Computed values

bare Pt(111), one impact of a neutral 4 eV Xe atom, incident at 45° from the normal, on a line that passes 1.69 Å from Pt at the top and 0.41 Å from Pt at the top, slab at 0 K, at the moment of the greatest force on the projectile | DFT-r2SCAN (remark: not checked against measurements; one trajectory, not a mean) | potential energy V (zero for the slab at rest with the projectile far away): 1.38 eV
clean (-111) surface of monoclinic HfO2, one impact of a neutral 15 eV Ar atom, incident along the normal, aimed at a point 0.1 Å from the highest atom, which is O, on a line that passes 0.10 Å from O at the top and 1.82 Å from Hf 0.9 Å below the top, slab at 0 K, at the moment of the greatest force on the projectile | r2SCAN+rVV10 on r2SCAN geometries (remark: not checked against measurements; one trajectory, not a mean) | potential energy V (zero for the slab at rest with the projectile far away): 6.47 eV
bare (100) face of W, one impact of a neutral 8 eV He atom, incident along the normal, on a line that passes 0.93 Å from W at the top and 1.44 Å from W 1.5 Å below the top, slab at 0 K, at the moment of the greatest force on the projectile | r2SCAN+rVV10 on r2SCAN geometries (remark: not checked against measurements; one trajectory, not a mean) | potential energy V (zero for the slab at rest with the projectile far away): 4.83 eV
p(2×2)-reconstructed Si(100) (initially bare, buckled dimers) after an uptake of 13.5 F atoms nm⁻², one impact of a neutral 25 eV Ar atom, incident along the normal, on a line that passes 0.72 Å from F 1.0 Å above the top and 1.81 Å from Si 0.2 Å below the top, slab at 0 K, at the moment of the greatest force on the projectile | DFT-r2SCAN (remark: not checked against measurements; one trajectory, not a mean) | potential energy V (zero for the slab at rest with the projectile far away): 8.69 eV